Calculated properties

* Sc2B3N5 (R3m): DFT (PBEsol) (remark: doubtful) electron effective mass 2.03 m0
* InGe2SbS5, 2D sheet: DFT (PBE) electron effective mass 0.21 m0
* chromium phosphorus tetrasulfide (C2/m), biaxially strained by -2.25% in the (001) plane: rev-vdW-DF2 (remark: doubtful) electron effective mass 1.21 m0
* Sr2PbTiO6 (P4/mmm): DFT (PBEsol) electron effective mass 0.21 m0
* ordered Ge1.5Si1.5N4 (C2), biaxially strained by +1% in the (010) plane: DFT (PBE) electron effective mass 0.33 m0
* GaAl5P5N (Cm): DFT (PBE) electron effective mass 0.25 m0
* Bi2Te3 (R-3m), -0.75% biaxial strain in the (0001) plane: PBE+D3(BJ) (remark: doubtful: the gap is so narrow that the bands may be inverted) electron effective mass 0.08 m0; vs observed: unstrained Bi2Te3 (tetradymite, R-3m): electron mass 0.58 m_e (density-of-states)
* MgZnSi2N4 (P21): DFT (PBE) electron effective mass 0.35 m0